Formula & Symmetry & Case & Functional & Remark & Ionization potential (IP) [eV] & observed \\
\hline
AgBaBiSr (110) surface & F-43m, #216 & 5.7 Å film & LDA & - & 2.54 & - \\
As2Ca2Ra (11-20) surface & P-3m1, #164 & 4.9 Å film & PBEsol & - & 3.43 & - \\
ZrTeSe4 & C2/m & sheet, 2 layers & rVV10 & - & 5.73 & - \\
Ga3InSe3Te & Cm, #8 & freestanding sheet, 1 layer & r²SCAN+D3(BJ) & doubtful & 5.50 & - \\
Hf2Pt2S3Se5 & - & freestanding sheet & r2SCAN & doubtful & 5.81 & - \\
Cl3MnNa (0001) surface & R-3, #148 & 12.3 Å film & r²SCAN+rVV10 & - & 7.08 & - \\
Pb2SSnTe2 (11-20) surface & P3m1, #156 & 8.8 Å film & MS1 & - & 4.62 & - \\
MgPb2Se5Sn2 (010) surface & Imm2, #44 & 12.0 Å film & HSE06 & - & 4.49 & - \\
AsCa2I (11-20) surface & R-3m, #166 & 8.7 Å film & HSE06 & - & 4.25 & - \\
CdMg2Se4Zn (11-20) surface & P3m1, #156 & 10.4 Å film & mBEEF & - & 6.27 & - \\
Al2AsBi & I-42d & (110) surface, 4.3 Å film & HSE06 & - & 5.49 & - \\
MgCd2Zn3S6 & P31m & (10-10) surface, 17.6 Å film & LAK & - & 6.52 & - \\
BInP2 (11-20) surface & P3m1, #156 & 5.4 Å film & PBEsol & - & 4.93 & - \\
HfSe6SnZr & R3, #146 & freestanding sheet, 2 layers & r²SCAN+rVV10 & - & 6.16 & - \\
Cs2F7Pa (001) surface & C2/c, #15 & 3.5 Å film & HSE06 & - & 8.97 & - \\
In2Al3Sb5 & I-4m2 & (100) surface, 6.7 Å film & MGGAC & - & 5.32 & - \\
K2S2O5 & P21/m & (010) surface, 6.1 Å film & vdW-DF2 & - & 6.05 & - \\
Hf2N2Se & Immm & (100) surface, 12.4 Å film & HSE06 & - & 4.33 & - \\
LaNbO4 (010) surface & Cmc21, #36 & 14.6 Å film & HSE06 & - & 7.15 & - \\
HgS3TeZn3 (11-20) surface & P3m1, #156 & 10.0 Å film & EV93 & - & 4.96 & - \\
Pt3TeS4Se & R3 & sheet, 1 layer & LDA & doubtful & 5.65 & - \\
BiSbSeTe2 & - & antimony-site tin (SnSb) in a sheet, 1 in 7 & r2SCAN & doubtful & 5.06 & - \\
C2CsN5 (001) surface & C2/c, #15 & 9.0 Å film & r2SCAN & - & 6.83 & - \\
NiRhSb2Ti2 (11-20) surface & R3m, #160 & 4.2 Å film & r2SCAN & - & 4.37 & - \\
NbNiO4 (110) surface & I41md, #109 & 9.3 Å film & PBEsol & - & 6.95 & - \\
Tl4InBr5 & I4/m & (100) surface, 15.5 Å film & r2SCAN & - & 5.29 & - \\
Br2CdO2Sn2 & C2/m, #12 & freestanding sheet, 1 layer & HSE06 & - & 6.40 & - \\
ordered Hg0.5Mg0.5Te (11-20) surface & R3m, #160 & 6.9 Å film & r2SCAN & - & 5.47 & - \\
2H-S2Sn & - & freestanding sheet, 3 layers & PBEsol+D3(BJ) & - & 6.75 & S2Sn (P-3m1): ionisation energy 6.44 eV (single crystal, 300 K, slight surface contamination, possible band bending, XPS) \\
InScSe2 (11-20) surface & R3m, #160 & 5.7 Å film & PBEsol & - & 4.78 & - \\
Sn2SiGe3 & I-4m2 & (100) surface, 6.3 Å film, hydrogen-capped & r2SCAN & - & 4.63 & - \\
GeI6Mn2 & - & neutral manganese vacancy (VMn) in a sheet, 36-atom cell & HSE06 & not the ground state & 6.20 & - \\